Simulation summary

zinc-blende GaAs, Cu–Li defect pair (Cu<sub>Ga</sub>–Li<sub>i</sub>); DFT-HSE06; E<sub>b</sub> (positive = bound) for Cu<sub>Ga</sub>[−] + Li<sub>i</sub>[+] -> (Cu<sub>Ga</sub>–Li<sub>i</sub>)[0]: 0.55 eV; E<sub>b</sub> (positive = bound) for Cu<sub>Ga</sub>[2−] + Li<sub>i</sub>[+] -> (Cu<sub>Ga</sub>–Li<sub>i</sub>)[−]: 0.89 eV
cubic diamond (C), Sn–C defect pair (Sn<sub>C</sub>–C<sub>i</sub>); DFT-HSE06 (remark: Sn_C–C_i(-2) may not be converged); E<sub>b</sub> (positive = bound) for Fermi energy at the conduction band edge: 3.34 eV
hexagonal La<sub>2</sub>O<sub>3</sub>, N–H defect pair (N<sub>O</sub>–H<sub>i</sub>); DFT-r2SCAN (remark: the host may rearrange around N_O–H_i(+6); N_O–H_i(+6) may not be converged; the host may rearrange around N_O(+5); N_O(+5) may not be converged); E<sub>b</sub> (positive = bound) for N<sub>O</sub>[5+] + H<sub>i</sub>[+] -> (N<sub>O</sub>–H<sub>i</sub>)[6+]: -0.41 eV
anatase (TiO<sub>2</sub>), F–vacancy defect pair (F<sub>O</sub>–V<sub>O</sub>); DFT-HSE06; E<sub>b</sub> (positive = bound) for Fermi level at the host's own trapped hole's level: -0.12 eV; E<sub>b</sub> (positive = bound) for Fermi energy at mid-gap: -0.12 eV; E<sub>b</sub> (positive = bound) for Fermi energy at the conduction band edge: -0.12 eV; E<sub>b</sub> (positive = bound) for neutral pair from neutral constituents: -0.12 eV
HfSiO4 [I41/amd], P on Si's site next to a vacancy of Hf; DFT-r2SCAN (remark: P_Si–v_Hf can rearrange into a lower defect); E<sub>b</sub> (positive = bound) for P<sub>Si</sub>[+] + V<sub>Hf</sub>[2−] -> (P<sub>Si</sub>–V<sub>Hf</sub>)[−]: 1.20 eV
wurtzite ZnO, Mg–vacancy defect pair (Mg<sub>Zn</sub>–V<sub>Zn</sub>); DFT-HSE06; E<sub>b</sub> (positive = bound) for Fermi energy at the valence band edge: -0.01 eV; E<sub>b</sub> (positive = bound) for Fermi energy at mid-gap: 0.00 eV; E<sub>b</sub> (positive = bound) for Fermi energy at the conduction band edge: 0.00 eV; E<sub>b</sub> (positive = bound) for neutral pair from neutral constituents: -0.01 eV
quartz (SiO<sub>2</sub>) [P3<sub>2</sub>21, #154], C–H defect pair (C<sub>Si</sub>–H<sub>i</sub>); DFT-HSE06 (remark: some electrons of C_Si(-2) may be the host's own; the host may rearrange around C_Si(-2)); E<sub>b</sub> (positive = bound) for Fermi energy at the conduction band edge: 1.20 eV
θ-Al<sub>2</sub>O<sub>3</sub> [C2/m, #12], Si–vacancy defect pair (Si<sub>Al</sub>–V<sub>Al</sub>); DFT-r2SCAN (remark: the host may rearrange around Si_Al–v_Al(+1)); E<sub>b</sub> (positive = bound) for Si<sub>Al</sub>[+] + V<sub>Al</sub>[0] -> (Si<sub>Al</sub>–V<sub>Al</sub>)[+]: -0.16 eV
HfZrO4 [Pc], Ta on Hf's site next to a vacancy of O, an ordered alloy; DFT-HSE06; E<sub>b</sub> (positive = bound) for Ta<sub>Hf</sub>[+] + V<sub>O</sub>[2+] -> (Ta<sub>Hf</sub>–V<sub>O</sub>)[3+]: -0.02 eV; E<sub>b</sub> (positive = bound) for Ta<sub>Hf</sub>[+] + V<sub>O</sub>[0] -> (Ta<sub>Hf</sub>–V<sub>O</sub>)[+]: 0.46 eV; E<sub>b</sub> (positive = bound) for Ta<sub>Hf</sub>[0] + V<sub>O</sub>[0] -> (Ta<sub>Hf</sub>–V<sub>O</sub>)[0]: 0.59 eV; E<sub>b</sub> (positive = bound) for Ta<sub>Hf</sub>[−] + V<sub>O</sub>[0] -> (Ta<sub>Hf</sub>–V<sub>O</sub>)[−]: 0.83 eV; E<sub>b</sub> (positive = bound) for Ta<sub>Hf</sub>[−] + V<sub>O</sub>[−] -> (Ta<sub>Hf</sub>–V<sub>O</sub>)[2−]: 1.08 eV
3C-SiC [F-43m, #216], Al–C defect pair (Al<sub>Si</sub>–C<sub>Si</sub>); DFT-HSE06; E<sub>b</sub> (positive = bound) for Al<sub>Si</sub>[−] + C<sub>Si</sub>[0] -> (Al<sub>Si</sub>–C<sub>Si</sub>)[−]: -0.01 eV
diamond cubic Si [Fd-3m], S on Si's site next to interstitial Ni; DFT-HSE06; E<sub>b</sub> (positive = bound) for S<sub>Si</sub>[2+] + Ni<sub>i</sub>[0] -> (S<sub>Si</sub>–Ni<sub>i</sub>)[2+]: 0.14 eV; E<sub>b</sub> (positive = bound) for S<sub>Si</sub>[+] + Ni<sub>i</sub>[0] -> (S<sub>Si</sub>–Ni<sub>i</sub>)[+]: 0.19 eV; E<sub>b</sub> (positive = bound) for S<sub>Si</sub>[0] + Ni<sub>i</sub>[0] -> (S<sub>Si</sub>–Ni<sub>i</sub>)[0]: 0.56 eV
monoclinic HfO2 [P21/c], Ca on Hf's site next to Ta on Hf's site; DFT-HSE06; E<sub>b</sub> (positive = bound) for Fermi energy at mid-gap: 0.61 eV; E<sub>b</sub> (positive = bound) for Fermi energy at the conduction band edge: -0.31 eV
cubic Y<sub>2</sub>O<sub>3</sub>, F–N defect pair (F<sub>O</sub>–N<sub>O</sub>); DFT-HSE06; E<sub>b</sub> (positive = bound) for F<sub>O</sub>[+] + N<sub>O</sub>[2+] -> (F<sub>O</sub>–N<sub>O</sub>)[3+]: -0.48 eV; E<sub>b</sub> (positive = bound) for F<sub>O</sub>[+] + N<sub>O</sub>[0] -> (F<sub>O</sub>–N<sub>O</sub>)[+]: 0.08 eV; E<sub>b</sub> (positive = bound) for F<sub>O</sub>[+] + N<sub>O</sub>[−] -> (F<sub>O</sub>–N<sub>O</sub>)[0]: 0.39 eV; E<sub>b</sub> (positive = bound) for F<sub>O</sub>[−] + N<sub>O</sub>[−] -> (F<sub>O</sub>–N<sub>O</sub>)[2−]: -0.15 eV
beta-Si<sub>3</sub>N<sub>4</sub>, B–Hf defect pair (B<sub>Si</sub>–Hf<sub>Si</sub>); DFT-r2SCAN (remark: some electrons of B_Si–Hf_Si(-3) may be the host's own; some electrons of Hf_Si(-2) may be the host's own); E<sub>b</sub> (positive = bound) for B<sub>Si</sub>[−] + Hf<sub>Si</sub>[2−] -> (B<sub>Si</sub>–Hf<sub>Si</sub>)[3−]: -0.44 eV
zinc-blende Si<sub>0.5</sub>Ge<sub>0.5</sub> [F-43m, #216], P–F defect pair (P<sub>Ge</sub>–F<sub>i</sub>), an ordered alloy; DFT-HSE06 (remark: F_i(+1) can rearrange into a lower defect; F_i can rearrange into a lower defect); E<sub>b</sub> (positive = bound) for Fermi energy at the valence band edge: -0.13 eV
tetragonal ZrSiO<sub>4</sub> [I4<sub>1</sub>/amd, #141], P–Y defect pair (P<sub>Si</sub>–Y<sub>Zr</sub>); DFT-r2SCAN; E<sub>b</sub> (positive = bound) for P<sub>Si</sub>[+] + Y<sub>Zr</sub>[−] -> (P<sub>Si</sub>–Y<sub>Zr</sub>)[0]: 0.44 eV; E<sub>b</sub> (positive = bound) for P<sub>Si</sub>[−] + Y<sub>Zr</sub>[−] -> (P<sub>Si</sub>–Y<sub>Zr</sub>)[2−]: -0.04 eV
rutile GeO2 [P42/mnm], Al on Ge's site next to As on Ge's site; DFT-HSE06; E<sub>b</sub> (positive = bound) for Al<sub>Ge</sub>[−] + As<sub>Ge</sub>[+] -> (Al<sub>Ge</sub>–As<sub>Ge</sub>)[0]: 0.45 eV
beta-Ga<sub>2</sub>O<sub>3</sub> [C2/m, #12], Be–vacancy defect pair (Be<sub>Ga</sub>–V<sub>O</sub>); PBE0; E<sub>b</sub> (positive = bound) for Be<sub>Ga</sub>[−] + V<sub>O</sub>[2+] -> (Be<sub>Ga</sub>–V<sub>O</sub>)[+]: 1.88 eV; E<sub>b</sub> (positive = bound) for Be<sub>Ga</sub>[−] + V<sub>O</sub>[0] -> (Be<sub>Ga</sub>–V<sub>O</sub>)[−]: 0.26 eV
2H-MoS<sub>2</sub>, Cl–Ti defect pair (Cl<sub>S</sub>–Ti<sub>Mo</sub>); DFT-r2SCAN; E<sub>b</sub> (positive = bound) for Cl<sub>S</sub>[+] + Ti<sub>Mo</sub>[−] -> (Cl<sub>S</sub>–Ti<sub>Mo</sub>)[0]: 0.96 eV; E<sub>b</sub> (positive = bound) for Cl<sub>S</sub>[+] + Ti<sub>Mo</sub>[2−] -> (Cl<sub>S</sub>–Ti<sub>Mo</sub>)[−]: 1.35 eV
monoclinic ZrO<sub>2</sub>, Cl–F defect pair (Cl<sub>O</sub>–F<sub>i</sub>); DFT-HSE06 (remark: F_i can rearrange into a lower defect); E<sub>b</sub> (positive = bound) for Cl<sub>O</sub>[+] + F<sub>i</sub>[−] -> (Cl<sub>O</sub>–F<sub>i</sub>)[0]: 0.83 eV; E<sub>b</sub> (positive = bound) for Cl<sub>O</sub>[0] + F<sub>i</sub>[−] -> (Cl<sub>O</sub>–F<sub>i</sub>)[−]: 0.71 eV
monoclinic InGaZnO<sub>4</sub> [P2/m, #10], Al–vacancy defect pair (Al<sub>Ga</sub>–V<sub>In</sub>), an ordered alloy; DFT-r2SCAN (remark: Al_Ga–v_In(-2) can rearrange into a lower defect; Al_Ga–v_In can rearrange into a lower defect); E<sub>b</sub> (positive = bound) for Al<sub>Ga</sub>[0] + V<sub>In</sub>[2−] -> (Al<sub>Ga</sub>–V<sub>In</sub>)[2−]: 0.00 eV
bixbyite In<sub>2</sub>O<sub>3</sub>, Mg–F defect pair (Mg<sub>In</sub>–F<sub>i</sub>); DFT-HSE06 (remark: Mg_In–F_i(0) can rearrange into a lower defect; Mg_In–F_i can rearrange into a lower defect; F_i can rearrange into a lower defect); E<sub>b</sub> (positive = bound) for neutral pair from neutral constituents: 0.34 eV
ZB InP, N–vacancy defect pair (N<sub>P</sub>–V<sub>P</sub>); DFT-r2SCAN; E<sub>b</sub> (positive = bound) for N<sub>P</sub>[0] + V<sub>P</sub>[3+] -> (N<sub>P</sub>–V<sub>P</sub>)[3+]: 0.12 eV; E<sub>b</sub> (positive = bound) for N<sub>P</sub>[0] + V<sub>P</sub>[+] -> (N<sub>P</sub>–V<sub>P</sub>)[+]: 0.08 eV; E<sub>b</sub> (positive = bound) for N<sub>P</sub>[0] + V<sub>P</sub>[−] -> (N<sub>P</sub>–V<sub>P</sub>)[−]: 0.18 eV
α-GaN, B–vacancy defect pair (B<sub>Ga</sub>–V<sub>Ga</sub>); DFT-HSE06 (remark: B_Ga–v_Ga(+2) can rearrange into a lower defect; the host may rearrange around B_Ga–v_Ga(+2); B_Ga–v_Ga can rearrange into a lower defect); E<sub>b</sub> (positive = bound) for Fermi energy at the valence band edge: 0.71 eV